First-principles data

- MoNb3 [P4/mmm], neutral Nb vacancy (next to 4 Mo and 4 Nb), periodic cell with 32 atoms: DFT (PBEsol) electronic density of states near the Fermi level (within about 0.4 eV) 1.052 states/eV per atom
- distrontium cuprate (Sr2CuO3) [Immm], substitutional P impurity at the Cu site, 1-in-5 replacement: WC (remark: doubtful: it includes the strain energy of another functional's geometry) substitution energy -1.33 eV
- Zn4Au3PdBa2 [P-4m2], substitutional Ga impurity at the Au site (4-fold site), 1-in-12 replacement: HSE06 hybrid DFT electronic density of states near the Fermi level (within about 0.4 eV) 0.407 states/eV per atom
- In2ZnCu2SeS4 [Cm]: r2SCAN meta-GGA Cu2ZnIn2Se5–Cu2ZnIn2S5 mixing energy (Cm endmembers as reference) 5.809 meV atom⁻¹